compound & symmetry & system & method & remark & result \\
\hline
a shorted capacitor of wurtzite GaN (0001) between N-ended TaN(111) electrodes & - & 8 cation planes thick, rock-salt TaN strained to fit the film, abrupt single-domain model & r2SCAN+rVV10 & not checked against measurements & minor principal strain imposed on the electrode to fit the film (positive in tension) 2.5 %; max. principal electrode strain for lattice matching to the film (tensile > 0) 2.5 % \\
Ru(0001), with a quarter layer of O in hcp hollows (2×2) & - & S atom (in F3S; bonded to 3 F, and to Ru of the surface) of reacted SF4 (split into F3S (on Ru) and F (on Ru)), coverage 0.99 per nm² & RPBE ΔSCF on r2SCAN+rVV10 geometries & not checked against measurements; other products may be lower & S 2p3/2 BE shift from S with 4 bonded F neighbors in SF4 vapor (WF of the adsorbate-free surface added) -4.99 eV \\
the reaction Al(dmap)(CH3)2* → Al(dmap)(CH3)* + CH3* on Al-terminated θ-CuAl2(001) & - & dmap: 1-dimethylamino-2-propoxide & harmonic transition-state theory on r2SCAN+rVV10//rev-vdW-DF2 & the same calculation in rev-vdW-DF2 missed its lab check on barriers & decadic logarithm of the forward rate coefficient in s⁻¹ at 200 °C 8.8; decadic logarithm of the forward rate coefficient in s⁻¹ at 300 °C 9.4; decadic logarithm of the forward rate coefficient in s⁻¹ at 400 °C 9.8; log10(k_rev/s⁻¹) at 300 °C, per site at unit coverages 8.4; log10 of the reactive sticking probability at 300 °C 0.0 \\
fluorine substituting for oxygen in amorphous indium gallium zinc oxide (In:Ga:Zn = 3:1:2) & - & host O site with Zn/Ga/In/In neighbours originally at 1.98/2.01/2.08/2.18 Å, E_F at CB minimum, w.r.t. ½F2 and ½O2 & hybrid DFT (HSE06) & a learned potential made the glass; not checked against measurements; one site in one model; may include the glass's own relaxation & defect formation energy, q = +1 -0.70 eV; defect formation energy, q = -1 0.34 eV \\
gas-phase dissociative ionization e⁻ + SnMe2Br → SnMeBr + CH3⁺ + 2 e⁻ & - & - & r2SCAN-D4//ωB97X-D3(BJ) & not checked against measurements & thermochemical threshold E_th(0 K) 11.47 eV \\
Zn-Si co-doped wurtzite AlN with 8.33% Zn and 8.33% Si on the cation sites & - & (0001) film, -1% biaxial strain, one Al40Zn4Si4N48 SQS & DFT (r2SCAN) & not checked against measurements & a-axis lattice constant 3.074 Å; c-axis length 5.022 Å \\
AsCl3 adsorbed on α-cristobalite SiO2(101) with 4.9 single silanols per nm² & - & coverage 0.61 per nm², intact & r2SCAN+rVV10 & - & net Bader charge of the adsorbate 0.00 e; E_vac(after adsorption) − E_vac(before adsorption) 0.23 eV \\
θ-Al2O3 & C2/m & vacancy–H defect pair (V_O–H_i), charge -1, at a 3-fold site of O, Cs symmetry, local vibrational mode: the highest of 3, an asymmetric Al-H-Al stretch & HSE06 at r2SCAN's lattice & - & mode frequency (harmonic) 2110 cm-1 \\
parkerite (Ni3Bi2S2) & - & r2SCAN-optimized geometry, lattice parameters a > b > c & LAK & - & v_F (Fermi-surface average) 6.35 ×10⁵ m/s \\
otherwise Cl-covered Si(001)-2×1 & - & reaction Br* + H* → HBr(g) (recombinative desorption) at the two atoms of one dimer (Ge-Br and Ge-H), 2.36 nm² cell & transition-state theory on r2SCAN+rVV10 & this method missed its lab check on barriers; the products lie above the transition state & lg(k/s⁻¹) for passage through the transition state at 400 °C 0.3; lg(k/s⁻¹) for passage through the transition state at 600 °C 3.3; lg(k/s⁻¹) for passage through the transition state at 800 °C 5.2; lg(k/s⁻¹) for passage through the transition state at 1000 °C 6.5 \\
Ruddlesden-Popper Sr3Hf2O7 & Cmc21 & - & HSE06 on r2SCAN+rVV10 geometries & - & calculated energy band gap 5.87 eV \\
electron-impact polar dissociation of ReBr gas to Br⁻ + Re⁺ & - & - & B2GP-PLYP-D3(BJ)//ωB97X-D3(BJ) & not checked against measurements; a ground state's spin is unsure & thermochemical threshold E_th(0 K) 7.12 eV \\
bare molybdenum(110) & - & reaction Mo(CO)6 → Mo(CO)5* + CO* at a full inhibitor layer of hexafluoroacetylacetone (enol) (bound by Hhfac → C5HO2F6* + ½ H2; 2.6 per nm²), at a gas pressure of 10 Pa, in a 1.54 nm² simulation cell & transition-state theory on rev-vdW-DF2//r2SCAN+rVV10 & not checked against measurements; from a constrained structure, not a true saddle; the inhibitors move aside, over an unknown barrier; the top may be a constrained point on the way into the layer; with estimated vibrations & activation energy of the reaction from the adsorbed state, from the local Arrhenius slope at 250 °C 3.94 eV; log10[k(250 °C)/s⁻¹] for the adsorbed precursor state reacting -27.2; log10(k_rev/s⁻¹) at 250 °C -7.0; log10 of the reactive sticking probability at 250 °C -41.7 \\
adsorbed SiH3 on NiSi(111) (mixed Ni/Si termination, CH3 precoverage 5.2 nm⁻²) & - & 1.16 nm² of surface per periodic cell & rev-vdW-DF2 & this method missed its lab check on clean surfaces & formation energy (reference species: SiH4(g), H2(g)) -0.38 eV; coverage-induced change in adsorption energy from the clean surface (positive if weaker) 0.50 eV \\
Ni(CH2CHCH2)Cp adsorbed on Si-terminated NiSi2(111) & - & - & optB88-vdW//rev-vdW-DF2 & the same calculation in rev-vdW-DF2 missed its lab check on binding energies & Gibbs adsorption energy within the harmonic approximation at 200 °C and 10 Pa -0.42 eV; Gibbs adsorption energy within the harmonic approximation at 300 °C and 10 Pa -0.14 eV; Gibbs adsorption energy within the harmonic approximation at 400 °C and 10 Pa 0.15 eV \\
ordered Hf0.5Zr0.5O2 & Pc & F–vacancy defect pair (F_O–V_O), polar orthorhombic phase, Hf and Zr in alternate (001) planes, charge 0, spin 1/2, on the O site with 2 Hf and 1 Zr at a mean 2.11 Å and the O site with 2 Hf and 2 Zr at a mean 2.19 Å, about C1 symmetry, nucleus: Zr with 6 O at 2.05 to 2.27 Å, 3.53 Å from the atom with the most spin & DD-PBE0 on HSE06 geometries & hardly checked against measurements for such a metal; the orbital term is left out, and may be large; the isotropic part lacks core polarization & Zr-91 spin-dipolar hyperfine constant A_dip (A∥ = A_iso + 2A_dip) -5.64 MHz \\
2H-WS2 & P63/mmc & Cl–vacancy defect pair (Cl_S–V_S), 2H polytype, at the measured lattice, charge +1, atom: Cl with 3 W at 2.43 Å, part of the defect & r2SCAN ΔSCF & such values missed their lab check, which had only other elements & Cl 2p core-level binding energy shift relative to substitutional Cl on the S site in charge state +1 0.00 eV; initial-state contribution to the Cl 2p core-level shift relative to substitutional Cl on the S site in charge state +1 0.00 eV; Cl 2p XPS shift due to final-state effects (referenced to chlorine substituting for sulfur in the +1 charge state) 0.00 eV \\
non-crystalline In–Ga–Zn oxide with [In]:[Ga]:[Zn] = 2:1:3 & - & Zn atom (bonded to 4 O; 3.46 Å from the defect) at an O vacancy holding one H (charge +1; as H on metal; the missing O was bonded to 1 In and 2 Zn; nearest metals Zn at 2.0 Å, Zn at 2.2 Å, In at 2.5 Å, Zn at 3.0 Å and In at 3.1 Å) & DFT (r2SCAN) & not checked against measurements; a learned potential made the glass; without the cell's charged background, about 0.2 eV higher per unit of positive charge; with the core hole its sign may differ & initial-state chemical shift of the Zn 1s binding energy from its mean in the defect-free film 0.09 eV; change in the atom's initial-state Zn 1s binding energy on introducing the defect -0.20 eV \\
bixbyite In2O3(111) ALD starting surface with 3.4 bridging hydroxyls (OH) per nm² & - & reaction O-H* + HfCl4 → O-HfCl3* + HCl (first ligand exchange), cell cross-section 1.78 nm² parallel to the surface & r2SCAN+rVV10 & other bonds change too & ΔE_ZPE of the overall reaction, from separated reactants to separated products -0.10 eV \\
the gas-phase reaction WOCl3 → WOCl2 + Cl & - & - & CCSD(T)//PBE0-D3(BJ) & a ground state's spin is unsure & heat of reaction, ΔH, at 298 K 355.0 kJ mol⁻¹ \\
amorphous InGaZnO4 of low density (4.75 g/cm³) & - & 24 In atoms, defect-free, quenched sample 5 & DFT (r2SCAN) & not checked against measurements; a learned potential made the glass & initial-state In 1s core-electron binding energy (CEBE) relative to the mean of all In atoms, averaged across the 21 with bonds to 5 O 0.02 eV; initial-state In 1s core-electron binding energy (CEBE) relative to the mean of all In atoms, averaged across the 3 with bonds to 6 O -0.14 eV \\
W native oxide, modeled as a-WO3 with 4.1 OH/nm² & - & reaction [C4H12NSi]H* + MoCl5 → [C4H12NSi]MoCl4* + HCl at a full inhibitor layer of bis(dimethylamino)dimethylsilane (bound by SiMe2(NMe2)2 + 2 H* → SiC4H13N* + C2H7N; 2.0 per nm²), cell footprint 1.46 nm² & rev-vdW-DF2//r2SCAN+rVV10 & not checked against measurements; one patch of a glass that a learned potential made; other bonds change too; the reference layer relaxed to a lower form & energy of the transition state with respect to the separated reactants -0.24 eV; activation barrier from the adsorbed state 0.36 eV \\
orthorhombic (Pca2_1) ZrO2(111) ferroelectric capacitor with N-terminated MoN(0001) electrodes at zero bias & - & 6 cation monolayers, single-domain state, abrupt contacts to NiAs-type MoN strained onto the film, P defined relative to centrosymmetric cubic fluorite & RPBE on r2SCAN+rVV10 geometries & the same calculation in r2SCAN+rVV10 missed its lab check; an electrode reconstructed; includes any change in the interface's bonding & electron barrier change ΔΦ_n upon polarization switching (away from the electrode minus toward it) 0.26 eV \\
4H-SiC & - & Si self-interstitial, lowest-energy configuration for each charge state & hybrid DFT (HSE06) & not checked against measurements & lowest of the three principal elastic dipole components, charge +2, Fermi level pinned to the VBM (positive = lattice dilation) 16.1 eV; middle principal elastic dipole moment at charge +2, Fermi level at VBM (sign convention: positive expands the crystal) 16.1 eV; largest elastic dipole eigenvalue at charge +2, Fermi energy at the valence-band maximum (positive if the lattice expands) 17.6 eV \\